Simulation summary

Crystal; Space group; System; Theory; Remark; Result
cubic yttrium oxide; -; vacant Y site next to N at the O position, defect charge +1, C1 point symmetry; RPBE at r2SCAN's lattice; the defect has a further local mode, which wasn't calculated; average distance between the defect N atom and 2 neighboring O atoms 1.383 angstrom
Ge at the Σ13 symmetric tilt grain boundary of hcp Ru with boundary plane (31-40) and tilt axis [0001]; -; 1 solute atom per 0.83 nm²; r²SCAN; "not checked against measurements; the host has moments that may be an artifact"; free surface segregation energy E_seg (bulk Ru substitutional reference, most stable site on either fracture surface, exothermic negative) -2.43 eV
first transition state in the aqueous cleavage of the Si-Si bond of Si(OH)F-Si on an edge of a ten-atom cage cut from silicon and capped with H, as on a (100) face (a cluster model of silicon) by OH⁻ with N(CH3)4⁺; -; "3 further explicit waters, etchant at 1 mol/L, its parts already together, associative path; at this point: Si-O forms and 2 H transfers"; ωB97M-V/SMD//B3LYP-D4; -; "Wiberg bond order between the central Si and the leaving Si 0.90; IAO net charge q(Si) of the central atom 1.18 e; IAO partial charge of the leaving silicon atom -0.01 e; Wiberg bond index of the forming Si–O bond 0.13"
anatase titanium dioxide; No. 141; Sc at the Ti position, total magnetic moment 1 μB for q = 0 and 0 μB for q = -1; HISS; "the same atoms are lower as another defect; the carrier changes its orbital on the way; such barriers missed their lab check, and real ones can be far lower"; "classical barrier for electron capture at charge state 0 (configuration-coordinate diagram) 0.36 eV; Marcus-theory energy barrier to electron capture, initial charge 0 0.34 eV"